DFT results

r2SCAN meta-GGA run on MgIn2TiO6 (magnesium indium titanium oxide) (P4/mmm) finished: density = 5.809 g cm⁻³, average nearest-neighbor distance ⟨dNN⟩ = 2.021 angstrom, lattice parameter a = 3.781 angstrom, c = 7.954 angstrom, mean distance between the indium site and the 12 closest atoms = 2.741 angstrom
DFT (PBEsol) run on wurtzite CdS finished: density = 4.833 g cm⁻³, average nearest-neighbor distance ⟨dNN⟩ = 2.525 angstrom, lattice parameter a = 4.130 angstrom, c = 6.722 angstrom, mean distance between the sulfur site and the 4 closest atoms = 2.526 angstrom [measured: density = 4.82 g/cm³ (300 K), a = 4.136, c = 6.714 Å (hexagonal, 300 K)]
DFT (PBE) run on Cs2TaPAs (Immm) finished: density = 4.802 g cm⁻³, average nearest-neighbor distance ⟨dNN⟩ = 2.905 angstrom, lattice parameter a = 4.927 angstrom, lattice parameter b = 5.089 angstrom, c = 15.24 angstrom, mean distance between the tantalum site and the 4 closest atoms = 2.504 angstrom
DFT (PBE) run on cubic BaTiO3 (Pm-3m), +1% isotropic strain within the (001) plane finished: density = 5.883 g cm⁻³, average nearest-neighbor distance ⟨dNN⟩ = 2.180 angstrom, minimum first-shell coordination distance d_min of Ba = 2.847 angstrom, longest Ba bond length in the first coordination shell = 2.871 angstrom, strain component in the direction normal to (001) = -0.709 % [measured: unstrained BaTiO3 (cubic, Pm-3m): density = 6.017 g/cm³ (above 393 K)]
DFT (PBE) run on GaAl2N2Sb (P21) finished: density = 4.954 g cm⁻³, average nearest-neighbor distance ⟨dNN⟩ = 2.066 angstrom, lattice parameter a = 6.041 angstrom, lattice parameter b = 5.626 angstrom, c = 6.146 angstrom, interaxial angle β in the conventional cell = 118.6 °
DFT (PBE) run on Sn2PbSi5 (tin lead silicide) (Pm) finished: density = 4.623 g cm⁻³, average nearest-neighbor distance ⟨dNN⟩ = 2.466 angstrom, lattice parameter a = 5.973 angstrom, lattice parameter b = 4.200 angstrom, c = 8.377 angstrom, interaxial angle β in the conventional cell = 90.30 °
DFT-LDA run on WIr (P4/nmm) finished: density = 21.29 g cm⁻³, average nearest-neighbor distance ⟨dNN⟩ = 2.679 angstrom, lattice parameter a = 2.730 angstrom, c = 7.869 angstrom, mean distance between the iridium site and the 14 closest atoms = 2.893 angstrom
PBE+D3(BJ) run on AlBAs2 (P-3m1) finished: density = 4.458 g cm⁻³, average nearest-neighbor distance ⟨dNN⟩ = 2.173 angstrom, lattice parameter a = 3.410 angstrom, mean distance between the arsenic site and the 3 closest atoms = 2.260 angstrom
DFT (PBEsol) run on LuF3 (lutetium fluoride) (P-3m1), at 12 GPa finished: density = 8.067 g cm⁻³, volume change = -9.541 % [measured: LuF3 (Pnma) at ambient pressure: density = 8.44 g/cm³]
DFT (PBEsol) run on LiH (Fm-3m), +1% biaxial strain in the (001) plane finished: density = 0.827 g cm⁻³, average nearest-neighbor distance ⟨dNN⟩ = 1.982 angstrom, minimum first-shell coordination distance d_min of Li = 1.982 angstrom, longest Li bond length in the first coordination shell = 2.006 angstrom, strain component in the direction normal to (001) = -0.225 % [measured: unstrained LiH (Fm-3m): density = 0.78 g/cm³ (relative density)]
r2SCAN meta-GGA run on In3AlP2As2 (Amm2), ordered, space group Amm2, 42% unlike pairs finished: density = 4.729 g cm⁻³, average nearest-neighbor distance ⟨dNN⟩ = 2.502 angstrom, lattice parameter a = 4.174 angstrom, lattice parameter b = 8.321 angstrom, c = 11.79 angstrom
r2SCAN meta-GGA run on CsScHf2O6 (cesium scandium hafnium oxide) (Amm2) finished: density = 7.399 g cm⁻³, average nearest-neighbor distance ⟨dNN⟩ = 2.105 angstrom, lattice parameter a = 8.161 angstrom, lattice parameter b = 5.762 angstrom, c = 6.021 angstrom, mean distance between the cesium site and the 20 closest atoms = 3.293 angstrom
PBE+D3(BJ) run on Ga8Te2Se3S3 (P3m1) finished: density = 4.814 g cm⁻³, average nearest-neighbor distance ⟨dNN⟩ = 2.462 angstrom, lattice parameter a = 3.799 angstrom, c = 31.63 angstrom, mean distance between the gallium site and the 4 closest atoms = 2.480 angstrom
DFT (PBEsol) run on Ru3Co2Ni intermetallic (Cmmm) finished: density = 11.23 g cm⁻³, average nearest-neighbor distance ⟨dNN⟩ = 2.536 angstrom, lattice parameter a = 3.626 angstrom, lattice parameter b = 10.89 angstrom, c = 3.593 angstrom, mean distance between the ruthenium site and the 14 closest atoms = 2.705 angstrom
DFT (PBEsol) run on AlRe3 intermetallic (R-3m) finished: density = 16.87 g cm⁻³, average nearest-neighbor distance ⟨dNN⟩ = 2.636 angstrom, lattice parameter a = 8.574 angstrom, c = 2.716 angstrom, mean distance between the rhenium site and the 8 closest atoms = 2.656 angstrom
DFT (PBEsol) run on ScGaAl2O6 (scandium gallium aluminum oxide) (R3) finished: density = 4.584 g cm⁻³, average nearest-neighbor distance ⟨dNN⟩ = 1.901 angstrom, lattice parameter a = 4.958 angstrom, c = 13.51 angstrom, mean distance between the scandium site and the 6 closest atoms = 2.109 angstrom
DFT (PBEsol) run on K3Br2I (P-6m2) finished: density = 2.951 g cm⁻³, average nearest-neighbor distance ⟨dNN⟩ = 3.336 angstrom, lattice parameter a = 4.599 angstrom, c = 12.41 angstrom, mean distance between the potassium site and the 6 closest atoms = 3.367 angstrom
PBE+D3(BJ) run on ReSTe (R3m) finished: density = 9.853 g cm⁻³, average nearest-neighbor distance ⟨dNN⟩ = 2.506 angstrom, lattice parameter a = 3.208 angstrom, c = 19.63 angstrom, mean distance between the rhenium site and the 3 closest atoms = 2.351 angstrom
DFT (PBEsol) run on KAlSn2O6 (potassium aluminum tin oxide) (P4/mmm) finished: density = 5.207 g cm⁻³, average nearest-neighbor distance ⟨dNN⟩ = 2.141 angstrom, lattice parameter a = 4.000 angstrom, c = 7.962 angstrom, mean distance between the aluminum site and the 12 closest atoms = 2.637 angstrom
PBE+D3(BJ) run on TaVW2S8 (tantalum vanadium tungsten sulfide) (Pmm2) finished: density = 6.749 g cm⁻³, average nearest-neighbor distance ⟨dNN⟩ = 2.395 angstrom, lattice parameter a = 3.192 angstrom, lattice parameter b = 11.96 angstrom, c = 5.519 angstrom, mean distance between the vanadium site and the 6 closest atoms = 2.368 angstrom
DFT (PBEsol) run on BaEuRu4Al6 intermetallic (P6/mmm) finished: density = 6.548 g cm⁻³, average nearest-neighbor distance ⟨dNN⟩ = 2.665 angstrom, lattice parameter a = 5.640 angstrom, c = 7.875 angstrom, mean distance between the barium site and the 18 closest atoms = 3.385 angstrom
DFT (PBE) run on NbW3O8 (niobium tungsten oxide) (P2/m) finished: density = 9.312 g cm⁻³, average nearest-neighbor distance ⟨dNN⟩ = 1.995 angstrom, lattice parameter a = 5.005 angstrom, lattice parameter b = 2.748 angstrom, c = 10.01 angstrom, interaxial angle β in the conventional cell = 90.21 °
DFT (PBEsol) run on MgCd2ZnS4 (magnesium cadmium zinc sulfide) (P3m1), ordered, space group P3m1, 30% unlike pairs finished: density = 4.048 g cm⁻³, average nearest-neighbor distance ⟨dNN⟩ = 2.422 angstrom, lattice parameter a = 3.997 angstrom, c = 26.26 angstrom
DFT (PBEsol) run on Rb2PbCdF6 (rubidium lead cadmium fluoride) (P4/mmm) finished: density = 5.137 g cm⁻³, average nearest-neighbor distance ⟨dNN⟩ = 2.420 angstrom, lattice parameter a = 4.628 angstrom, c = 9.125 angstrom, average distance from the F site to its first coordination shell = 2.278 angstrom